DFT results

formula & symmetry & method & E_form [eV per atom] \\
\hline
orthorhombic potassium plutonium sulfide KPu2S6 & #71 & DFT (r2SCAN) & -1.6 \\
KBeScSe3 & Cmcm & DFT (r2SCAN) & -1.6 \\
Ca6Ir2In & Immm & DFT (r2SCAN) & -0.4 \\
monoclinic praseodymium dysprosium chromium nitride PrDyCrN4 & #11 & DFT (r2SCAN) & -1.3 \\
orthorhombic PuCu2 intermetallic & #74 & DFT (r2SCAN) & -0.1 \\
tetragonal CdFeO6Te & #102 & r2SCAN+U & -1.2 \\
monoclinic cerium praseodymium promethium nitride Ce2PrPm3N6 & #12 & DFT (r2SCAN) & -1.7 \\
orthorhombic Mn3Sn intermetallic & #59 & DFT (r2SCAN) & 0.0 \\
tetragonal sodium mercury tin selenide Na2HgSnSe4 & #82 & r2SCAN+rVV10 & -0.7 \\
cubic SrCaMgGa intermetallic & #216 & DFT (r2SCAN) & -0.2 \\
CrSiSe2F & P4/mmm & DFT (r2SCAN) & -0.7 \\
tetragonal La2Au2Zn intermetallic & #127 & DFT (r2SCAN) & -0.7 \\